We ran optB88-vdW//r²SCAN+rVV10 on the reaction [C6H5N]H* + ZnEt2 → [C6H5N]ZnEt* + C2H6 (ZnEt2 = diethylzinc) at a full inhibitor layer of aniline (bound by aniline → C6H6N* + ½ H2; 4.5 per nm²), less one molecule per cell, on clean TiN(100) (1.78 nm² cell) (remark: not checked against measurements; its electronic state is in doubt) and found that its transition-state energy relative to the adsorbed state is 1.79 eV and its reaction energy to the adsorbed products, relative to the separated reactants is -1.65 eV.
We ran ωB97M-V//r²SCAN+rVV10 on the reaction Hf(NEtMe)4 → Hf(NEtMe)3* + NEtMe* (Hf(NEtMe)4 = tetrakis(ethylmethylamido)hafnium) on OH-terminated amorphous HfO2 (6.7 OH nm⁻²) (1.19 nm² cell) (remark: r2SCAN+rVV10 missed its lab check on barriers; crowded by its periodic images; includes a rearrangement of the surface; one patch of a glass that a learned potential made) and found that its transition-state energy relative to the adsorbed state is 1.25 eV.
When the reaction Mo(CO)3(cht·H)* + H2 → MoH(CO)3(cht·H)* + H* (with that H on an atom that held the fragment) on amorphous TiO2 with 4.1 OH per nm², carrying the product of O-H* + Mo(cht)(CO)3 → O-Mo(CO)3(cht·H)* (1.46 nm² cell) is calculated with ωB97M-V//r²SCAN+rVV10 (remark: not checked against measurements; a higher saddle may lie on the way; one patch of a glass that a learned potential made), the transition-state energy relative to the adsorbed state is 1.37 eV and the ETS relative to the separated reactants is 1.22 eV.
When the reaction MoF6 → MoF5* + F* on H-covered Ru(0001) (1 ML, fcc sites) (1.01 nm² cell) is calculated with RPBE//r²SCAN+rVV10 (remark: r2SCAN+rVV10 missed its lab check on barriers; a structure isn't fully relaxed; the saddle may be that of another motion), the transition-state energy relative to the adsorbed state is 1.77 eV.
We ran rev-vdW-DF2//r²SCAN+rVV10 on the reaction Ru(dmbd)(CO)3 → Ru(dmbd)(CO)2* + CO (Ru(dmbd)(CO)3 = tricarbonyl(2,3-dimethylbutadiene)ruthenium) on clean a-Al2O3 surface (1.11 nm² cell) (remark: r2SCAN+rVV10 missed its lab check on barriers; one patch of a glass that a learned potential made) and found that its transition-state energy relative to the adsorbed state is 1.11 eV and its ETS relative to the separated reactants is 0.06 eV.
We ran HSE06-D3(BJ)//r²SCAN+rVV10 on the reaction Ru(PhEt)(Et-chd) → Ru(PhEt)* + Et-chd (with further changes of bonds; Ru(PhEt)(Et-chd) = (1-ethyl-1,4-cyclohexadiene)(ethylbenzene)ruthenium) on 4H-SiC(0001) with each outermost Si atom capped by a single OH (0.98 nm² cell) (remark: r2SCAN+rVV10 missed its lab check on barriers; a lower path may exist; crowded by its periodic images; from a constrained structure, not a true saddle; on the hexagonally stacked one of this polytype's two terraces) and found that its transition-state energy relative to the adsorbed state is 2.75 eV.
We ran r²SCAN+rVV10 on the reaction Mo(PhEt)* + H2 → Mo(H2)* + PhEt (with the co-reactant's H-H bond parted) on AlN(0001), with NH2 on three in four of the top Al atoms and NH3 on the rest, carrying the product of Mo(PhEt)2 → Mo(PhEt)* + PhEt (1.00 nm² cell) (remark: not checked against measurements; a lower path may exist; from a constrained structure, not a true saddle; its electronic state is in doubt; the polar slab has an unscreened field; the precursor's own reaction is doubtful) and found that its transition-state energy relative to the adsorbed state is 0.76 eV and its ETS relative to the separated reactants is 0.68 eV.
When the reaction C2H5S* → C2H5* + S* at a full inhibitor layer of diethyl disulfide (bound by Et2S2 → 2 C2H5S*; 2.7 per nm²) on bare Cu(111) (1.48 nm² cell) is calculated with rev-vdW-DF2//r²SCAN+rVV10 (remark: r2SCAN+rVV10 missed its lab check on layers' densities and losses), the barrier height is 1.14 eV.